{"compound": "SiAsTe3", "space_group": "R-3", "method": "r2SCAN+rVV10", "Si RMS displacement per axis at 0 K [Å]": 0.053, "As RMS displacement per axis at 0 K [Å]": 0.052, "Te RMS displacement per axis at 0 K [Å]": 0.042}
{"compound": "ordered Sr0.5Ca0.5S", "space_group": "No. 129", "method": "r2SCAN+rVV10", "Sr RMS displacement per axis at 0 K [Å]": 0.041, "Ca RMS displacement per axis at 0 K [Å]": 0.052, "S RMS displacement per axis at 0 K [Å]": 0.053}
{"compound": "K2Ta4O11", "space_group": "No. 167", "method": "DFT-r2SCAN", "K RMS displacement per axis at 0 K [Å]": 0.054, "Ta RMS displacement per axis at 0 K [Å]": 0.028, "O RMS displacement per axis at 0 K [Å]": 0.054}
{"compound": "cubic perovskite CsCaF3", "space_group": "Pm-3m", "method": "DFT-r2SCAN", "Cs RMS displacement per axis at 0 K [Å]": 0.045, "Ca RMS displacement per axis at 0 K [Å]": 0.046, "F RMS displacement per axis at 0 K [Å]": 0.073}
{"compound": "BaS2", "space_group": "C2/c", "method": "r2SCAN+rVV10", "Ba RMS displacement per axis at 0 K [Å]": 0.042, "S RMS displacement per axis at 0 K [Å]": 0.059}